DFT results

Q: What does PBE0-D3(BJ)//ωB97X-D3(BJ) give for Cl⁻ formation from gaseous RuHCl2 by electron-induced ion-pair dissociation, leaving RuHCl⁺ (remark: not checked against measurements)?
A: The thermochemical onset at 0 K is 8.80 eV.

Q: What does HSE06 + transition-state theory with r2SCAN prefactors give for an O vacancy holding two H in amorphous In-Zn oxide (In:Zn = 1:2) (mean of the values at the individual sites) (remark: a learned potential made the glass; not checked against measurements)?
A: The log10 k_hop(100 °C) in s⁻¹, minimum-Ea H migration between metal cations, defect charge 0 is 5.9, the log10 k_hop(250 °C) in s⁻¹, minimum-Ea H migration between metal cations, defect charge 0 is 8.0 and the log10 k_hop(400 °C) in s⁻¹, minimum-Ea H migration between metal cations, defect charge 0 is 9.2.

Q: What does rev-vdW-DF2 give for the reaction Al(N(CH3)2)* → Al* + N(CH3)2* on Al/Ni-terminated NiAl(110) precovered with 6.4 O per nm² (supercell area of 0.94 nm²) (remark: this method puts whole depositions too far uphill; the search may have missed a lower arrangement of the layer)?
A: The reaction energy relative to isolated adsorbed species, without coadsorbate interactions is 0.74 eV.

Task: estimate the CCSD(T)//ωB97X-D3(BJ) result for the Rh(NH2)2 + NH2 dissociation channel of the isolated Rh(NH2)3 molecule (remark: not checked against measurements).
Answer: bond cleavage energy at 0 K 2.99 eV

Q: What does optB88-vdW//rev-vdW-DF2 give for the reaction Nb(CH3)3Cl2(g) + 7 SiH4(g) → NbSi2(s) + 3 SiH3CH3(g) + 2 SiH3Cl(g) + 13/2 H2(g) (remark: this method missed its lab check, putting depositions too far uphill)?
A: The ΔE_rxn (electronic) is -3.47 eV, the Gibbs free energy change at 200 °C for gaseous reactants and products each at 1 bar is -5.25 eV, the Gibbs free energy change at 300 °C for gaseous reactants and products each at 1 bar is -5.59 eV and the Gibbs free energy change at 400 °C for gaseous reactants and products each at 1 bar is -5.96 eV.

Q: What does harmonic transition-state theory on rev-vdW-DF2 give for the dissociation of adsorbed AlH3Cl into adsorbed AlH2Cl and H on Cu(111) (remark: this method missed its lab check on barriers)?
A: The log10(k1/s⁻¹), forward step, T = 200 °C is 12.3, the log10(k1/s⁻¹), forward step, T = 300 °C is 12.4, the log10(k1/s⁻¹), forward step, T = 400 °C is 12.5 and the log10 of the backward rate constant in site⁻¹ s⁻¹ at 300 °C and unit coverages is 11.6.

Task: estimate the r2SCAN+rVV10 result for the reaction Ru(EtCp)* + H2 → RuH* + EtCpH on hydroxylated monoclinic ZrO2(-111), with 4.5 bridging OH per nm², carrying the product of O-H* + Ru(EtCp)2 → O-Ru(EtCp)* + EtCpH (surface cell area 1.33 nm²) (remark: not checked against measurements; the precursor's own reaction is doubtful).
Answer: reaction energy before product desorption, relative to the separated reactants -0.22 eV, ΔE_rxn (separated reactants → separated products) 2.72 eV and gaseous product desorption energy 2.94 eV

Task: estimate the r2SCAN with half a core hole result for the O atom (of those within 4 Å) whose 1s level changes most at an O vacancy (charge +2) in non-crystalline In–Ga–Zn oxide with [In]:[Ga]:[Zn] = 5:1:6 (remark: such values missed their lab check; a learned potential made the glass; some sites aren't minima in HSE06; some sites include a lasting rearrangement of the glass).
Answer: O K-edge absorption centroid (528–548 eV, 1 eV broadening, calibrated to the measured ZnO peak, maximum over 16 sites) 539.11 eV, O K-edge centroid scatter (1σ, 16 sites) 0.32 eV, O K-edge onset shift relative to the same atom without the defect, averaged over 16 sites -0.48 eV, lowest value over 16 sites of the oxygen K-edge X-ray absorption onset shift, referenced to the same atom without the defect -1.03 eV, shift of the O K-edge absorption threshold with respect to the same atom in the absence of the defect, maximum across 16 sites -0.04 eV and variability (1 SD) of the O K-edge absorption threshold shift across 16 sites 0.31 eV